1. N2H4* dissociation to NH2NH* and H* on the Ru(0001) surface with 1.9 preadsorbed EtCp ligands per nm², 1.59 nm² of surface per periodic cell: r2SCAN+rVV10//rev-vdW-DF2 (remark: the same calculation in rev-vdW-DF2 missed its lab check on clean surfaces' barriers) activation energy from the adsorbed reactant 0.84 eV, E_a of the reverse step, with the products adsorbed apart as the reference 1.85 eV
2. clean W(110), reaction Ru(EtCp)2 → C14H17Ru* + H* (by C-H scission; Ru(EtCp)2 = bis(ethylcyclopentadienyl)ruthenium) at a full inhibitor layer of aniline (bound by aniline → C6H6N* + ½ H2; 2.0 per nm²), cell footprint 1.48 nm²: rev-vdW-DF2//r2SCAN+rVV10 (remark: not checked against measurements) apparent barrier (transition state vs. separated reactants) -0.28 eV, activation energy E_a referenced to the adsorbed state 0.67 eV, TS energy on the inhibited surface relative to that on the uninhibited surface, each at its best site 3.18 eV, reaction energy to the adsorbed products, relative to the separated reactants -1.13 eV
3. SiF/NbSi2(10-12) adlayer system with Si termination, 1.53 nm² of surface per periodic cell: rev-vdW-DF2 (remark: the surface itself rearranges; at best metastable in rev-vdW-DF2) WF at 11.7 per nm² 6.46 eV, average net Bader charge on each adsorbate at 11.7 nm^-2 -0.06 e, WF at 13.0 per nm² 6.37 eV, average net Bader charge on each adsorbate at 13.0 nm^-2 -0.07 e
4. monoclinic ZrO2 (P21/c), Al on Zr's site next to interstitial H, charge 0, C1 symmetry, local vibrational mode: the 2nd highest of 2, a bend or wag of H across its bond to O: RPBE at r2SCAN's lattice harmonic frequency calculated in the 72-atom host supercell with one k-point 948 cm^-1
5. Be-doped polar orthorhombic ZrO2 (Pca2₁) with Be on 3.12% of cation sites and charge-compensating vacancies on 1.56% of O sites, biaxially strained (-2%) (001) film, one Zr31BeO63 special quasi-random supercell, monodomain state, direction 1 the long axis and direction 3 the polar axis, with P measured from fluorite: DFT-PBEsol (remark: not checked against measurements) elastic stiffness C11 395 GPa, elastic stiffness C22 367 GPa, elastic stiffness C33 382 GPa, elastic stiffness C23 137 GPa, elastic stiffness C13 133 GPa, elastic stiffness C12 181 GPa
6. the aqueous cleavage of the Si-Si bond of Si(SiH3)2(OH)-SiH3 (a cluster model of silicon) by HF2⁻, no further explicit waters, etchant at 1 mol/L, associative path: ωB97M-V/SMD//B3LYP-D4 (remark: this method missed its lab check; with so few waters the separated reactants lie too high, so the etchant seems too reactive) gas-phase electronic energy component of the Gibbs free energy of activation at 25 °C -105.2 kJ mol⁻¹, continuum solvation correction ΔΔG_solv to the free-energy barrier at 25 °C 127.3 kJ mol⁻¹, ΔZPE term of the free-energy barrier ΔG‡ at 25 °C 1.8 kJ mol⁻¹, thermal enthalpy component of the free energy barrier at 25 °C 1.4 kJ mol⁻¹, −TΔS‡ at 25 °C 34.9 kJ mol⁻¹
7. AlN2Ti (I41/amd, #141), F_i diffusion, parallel to [001], the direction of highest diffusivity, in 1 bar HF + 1 bar H2, treated as a dilute solid solution with no compound phases, at equilibrium F replaces one N and pushes it off its site: PBEsol + harmonic transition-state theory on rescaled r2SCAN geometries and vibrations (remark: not checked against measurements; reaching this path from the most stable site may cost more) log₁₀[Φ/(atoms m⁻¹ s⁻¹)] at 100 °C -61.5, log₁₀[Φ/(atoms m⁻¹ s⁻¹)] at 400 °C -26.6, log₁₀[Φ/(atoms m⁻¹ s⁻¹)] at 800 °C -10.3
8. gaseous TaClBr4, name: tetrabromochlorotantalum: ωB97M-V//ωB97X-D3(BJ) Ta 5d character of the excess-electron orbital in the relaxed anion 68 %, Br 4p character of the excess-electron orbital in the relaxed anion 26 %, proportion of the added electron's orbital lying outside the occupied shells of the free atoms at the optimized anion geometry 6 %, root-mean-square (RMS) radius of the orbital occupied by the extra electron in the geometry-optimized anion 1.8 angstrom
9. loss of one H atom from adsorbed COOH to the surface, forming CO2* and H*, on Si-terminated Mo5Si3(110): r2SCAN+rVV10//rev-vdW-DF2 (remark: not checked against measurements) ΔE_r (each adsorbed species calculated separately) -0.37 eV
10. polar o-Hf0.5Zr0.5O2 with 6.25% of the cations replaced by Ce, (111) thin film under +2% biaxial strain, one quasirandom Hf15Zr15Ce2O64 supercell: r2SCAN+rVV10 (remark: not checked against measurements) mean strain-clamped static permittivity, electronic plus ionic 26.7, through-thickness static dielectric constant at fixed strain 25.3, average ion-clamped dielectric constant ε_∞ 5.02, clamped static relative permittivity along a (long axis) 22.2, static relative permittivity ε_r along the b axis at constant strain 28.8, static dielectric constant along the polar c axis at fixed strain 29.1
11. the aqueous half-reaction [Ge(OH)5]⁻ + 2 H⁺ + 2 e⁻ ⇌ [Ge(OH)3]⁻ + 2 H2O: r2SCAN-D4/SMD//B3LYP-D4 with 12 explicit outer waters (remark: the method's mean absolute error on like measurements is 0.30 V) standard redox potential (vs. SHE) -0.34 V
12. gas-phase reaction TiCl3(NEtMe) → TiHCl3 + MeN=CHMe: transition-state theory on PBE0-D3(BJ) (remark: not checked against measurements; the saddle lies below the separated products) log10 k∞ (s⁻¹) at 200 °C -10.1, log10 k∞ (s⁻¹) at 300 °C -6.0, log10 k∞ (s⁻¹) at 400 °C -3.1
13. non-crystalline In-Zn oxide of metal composition In:Zn = 1:3, O atom (bonded to 1 In and 3 Zn at 2.04 to 2.12 Å), defect-free, melt-quenched sample 3: HSE06 on r2SCAN geometries (remark: such values missed their lab check; a learned potential made the glass) ¹⁷O C_Q -2.50 MHz
14. interstitial O in amorphous In-Ga oxide (In:Ga = 1:1), at a site where it rests at charge 0 as a peroxide ion, with O bonded to Ga at 1.96 Å, Ga at 2.01 Å, and O bonded to Ga at 1.89 Å, Fermi level at the conduction band minimum, against ½O2: DFT-r2SCAN (remark: a learned potential made the glass; not checked against measurements, and a related check on crystals missed; a single hole may be bound too weakly; one site in one model) energy of formation for charge state -1 0.20 eV
15. D024 Pd3Ti, DFT-r2SCAN optimised crystal structure: LAK + Boltzmann transport with a constant mean free path (remark: not checked against measurements) transverse Lorentz-force magnetoresistance Δρ/ρ (mean over three axes, B × MFP = 100 T nm) 0.65 %, transverse Lorentz-force magnetoresistance Δρ/ρ (mean over three axes, B × MFP = 1000 T nm) 32 %, orbital Δρ/ρ (B ∥ I, three-axis average, Bℓ = 100 T nm) 0.15 %, orbital Δρ/ρ (B ∥ I, three-axis average, Bℓ = 1000 T nm) 5.8 %
16. Li and Si co-doped wurtzite AlN (2.08% and 4.17% of cation sites, respectively), σ = 0, single SQS configuration, Al45Si2LiN48: DFT-PBEsol basal-plane static dielectric constant at fixed strain 8.36, ε_zz (static, z ∥ c) at constant strain 9.97
17. zincblende carborundum, magnesium interstitial defect: DFT-HSE06 minimum Mg–C interatomic distance in charge state +2 1.94 angstrom
18. the aqueous cleavage of the Ge-O bond of Ge(OH)2F-OGe(OH)3 (a cluster model of GeO2) by H3PO4, 3 further explicit waters, etchant at 1 mol/L, associative path: r2SCAN-D4/SMD//B3LYP-D4 (remark: this method missed its lab check; the change with temperature is unreliable) common logarithm of the transition-state theory (TST) rate per bond per second in 1 molar etchant at 80 °C 6.2, common logarithm of the transition-state theory (TST) rate per bond per second in 1 molar etchant at 160 °C 6.3
19. the reaction Al(CH3)2* + RuF5* → Al(CH3)2F* + RuF4* on Al-terminated RuAl(100): harmonic transition-state theory on optB88-vdW//rev-vdW-DF2 (remark: the same calculation in rev-vdW-DF2 missed its lab check on barriers; a lower minimum lies just before the saddle) log10(k_f/s⁻¹) at 200 °C, per site at unit coverages 10.1, log10(k_f/s⁻¹) at 300 °C, per site at unit coverages 10.6, log10(k_f/s⁻¹) at 400 °C, per site at unit coverages 11.1
20. gaseous (CH3)3CNH2, 10 Pa in 100 Pa of N2: unimolecular rate theory on r2SCAN-D4//PBE0-D3(BJ) (remark: the same calculation in ωB97M-V missed its lab check on main-group rates) log10 of an upper bound on the total one-step unimolecular decomposition rate in s⁻¹ at 100 °C -22.7, log10 of an upper bound on the total one-step unimolecular decomposition rate in s⁻¹ at 200 °C -13.7, log10 of an upper bound on the total one-step unimolecular decomposition rate in s⁻¹ at 300 °C -7.9, log10 of an upper bound on the total one-step unimolecular decomposition rate in s⁻¹ at 400 °C -3.9, temperature at which the maximum estimate of the total one-step unimolecular dissociation rate reaches 0.01 s⁻¹ 460 °C
21. amorphous In-Ga-Zn oxide (In:Ga:Zn = 4:1:1), O atom (of a hydroxyl; neighbours In at 2.17 Å (which has 5 O), In at 2.24 Å (6 O), In at 2.33 Å (6 O); H at 0.977 Å; 0.98 Å from the defect) at interstitial H (charge +1; as a hydroxyl; nearest metals In at 2.5 Å, In at 2.6 Å, In at 2.8 Å, Ga at 3.1 Å and In at 3.1 Å): LAK ΔSCF on r2SCAN geometries (remark: a learned potential made the glass; without the cell's charged background, about 0.2 eV higher per unit of positive charge) oxygen 1s core-level binding energy minus its mean value in the film without defects 2.12 eV
22. gas-phase insertion Pt(CH3)2(cod) + SiCl2 → Pt(SiCl2CH3)(CH3)(cod), cod: 1,5-cyclooctadiene: ωB97X-D3(BJ) Hirshfeld charge of the platinum atom in the product 0.25 e, Hirshfeld charge of the silicon atom in the product 0.21 e
23. gas-phase dissociative ionization e⁻ + BMeI → BI⁺ + CH3 + 2 e⁻: r2SCAN-D4//ωB97X-D3(BJ) (remark: not checked against measurements) thermodynamic threshold (T = 0 K) 12.08 eV
24. organosilicate glass (SiCOH) with two methyl groups to three Si (modelled as Si27C18O45H54), reaction Si-CH3 + H2 → Si-H + CH4 of one molecule with one Si-CH3 bond, at one 1.84 Å bond picked for a low transition state, with the attacked Si bonded to 3 O and 1 C, and the leaving C to 3 H and 1 Si at angles of 110°, 111° and 112° to the bond: r2SCAN on r2SCAN+rVV10 geometries (remark: not checked against measurements; the glass is a bond-switching model) initial-state energy (molecule next to the bond) referenced to the free gas and the bare glass -0.03 eV
25. CH3C(O)2CHC(CH3)O adsorbed on Rh(111): rev-vdW-DF2 (remark: this method missed its lab check) formation energy relative to CH4(g), H2O(g) and H2(g) 5.24 eV
26. 2H-WSe2 (P63/mmc) with Nb on 12.5% of the W sites (2.0×10²¹ cm⁻³), bulk layered crystal, periodic array of neutral dopants, at the undoped r2SCAN+rVV10 lattice, no spin-orbit coupling: LAK on r2SCAN+rVV10 geometries (remark: the same calculation in HSE06 missed its lab check) optical effective mass along c of the undoped host in the rigid-band approximation at the same hole concentration 1.44 mₑ, optical (conductivity) effective mass of holes normal to the c axis (undoped host, RBA, same carrier density) 0.738 mₑ
27. gas-phase reaction CH3C(CH2)NCCH2 → CH3CCH2 + CH2CN: CCSD(T)//PBE0-D3(BJ) (remark: not checked against measurements) reaction enthalpy at 298 K 270.0 kJ mol⁻¹
28. (10-10) face of AlN whose topmost Al atoms each carry one NH2 and whose topmost N atoms each carry one H, band of the symmetric N-H stretch of weakly hydrogen-bonded NH2 bonded to Al (3 modes per cell) at the reacting site before the step N-H* + Hf(NEtMe)4 → N-Hf(NEtMe)3* + HNEtMe, cell covering 0.9 square nanometres: DFT-PBEsol mean length of the bonds involved in the stretch 1.029 angstrom
29. ZnO (P63mc) with Sr on 6.25% of the Zn sites (2.6×10²¹ cm⁻³), periodic array of neutral dopants, at the undoped r2SCAN lattice: DFT-r2SCAN (remark: not checked against measurements) mean lattice strain Δa/a on cell relaxation 1.213 %, c-axis strain ε_c for an unconstrained cell 1.551 %, lattice strain ε_⊥c for an unconstrained cell 1.044 %, linear lattice strain per unit dopant concentration 4.58 Å³, theoretical strain-only band gap change ΔE_g on doping -0.060 eV
30. bare Si(100) slab with buckled Si–Si dimers in p(2×2) periodicity, reaction Ge2H6 → GeH3* + GeH3*, lateral cell area 1.18 nm², under 10 Pa of gas: transition-state theory on HSE06-D3(BJ)//r2SCAN+rVV10 (remark: r2SCAN+rVV10 missed its lab check on sticking probabilities; a lower path may exist; with estimated vibrations) log10 of the first-order rate constant for reaction of the adsorbed species, in s⁻¹, at 250 °C 5.8
31. wurtzite AlN containing 8.33 at.% boron relative to total cations, (0001) film, ε_xx = ε_yy = +1%, single SQS cell (Al44B4N48), single ferroelectric domain: DFT-PBEsol (remark: not checked against measurements) e33 piezoelectric coefficient 1.75 C/m2, e31 piezoelectric coefficient -0.55 C/m2, e15 piezoelectric coefficient -0.21 C/m2, e31,eff of a substrate-clamped thin film -1.12 C/m2
32. amorphous indium gallium zinc oxide with an atomic ratio of In:Ga:Zn = 2:1:1, In atom (neighbours O at 2.05, 2.11, 2.16, 2.17 and 2.18 Å; nearest metal Zn at 3.06 Å; 2.52 Å from the defect) at interstitial H (charge +1; as a hydroxyl; nearest metals In at 2.5 Å, Ga at 2.7 Å, In at 2.7 Å, In at 2.8 Å and In at 3.1 Å): DFT-r2SCAN (remark: not checked against measurements; a learned potential made the glass; without the cell's charged background, about 0.2 eV higher per unit of positive charge; with the core hole its sign may differ) initial-state In 1s core-level shift (CLS) from the mean In binding energy in the defect-free film 0.51 eV, initial-state ΔBE(In 1s) vs. the same atom without the defect 0.51 eV